Simulation summary

At the r2SCAN+rVV10 level, Cs₃KNa₂As₂ (P3m1, #156) shows an electron occupation of the 4p subshell per arsenic atom of 4.8 and an arsenic 4p band centre (filled states only, valence band top at zero) of -0.40 eV.

According to r2SCAN+rVV10, CaBi₃ (Cmcm, #63) has an electron occupation of the 6s subshell per bismuth atom of 1.9, an occupied Bi 6s band center relative to the Fermi level of -10.91 eV, an electron occupation of the 6p subshell per bismuth atom of 3.5 and an occupied Bi 6p band center relative to the Fermi level of -2.62 eV.

At the r²SCAN level, Sc3Se2 (R-3m) shows an electron occupation of the 3d subshell per scandium atom of 1.9, an occupied Sc 3d band center relative to the Fermi level of -2.21 eV, an electron occupation of the 4p subshell per selenium atom of 4.7 and an occupied Se 4p band center relative to the Fermi level of -5.07 eV.

According to r2SCAN+U, TlCr3O8 (C2/m) has an electron occupation of the 2p subshell per oxygen atom of 4.7 and an oxygen 2p band centre (filled states only, valence band top at zero) of -3.08 eV.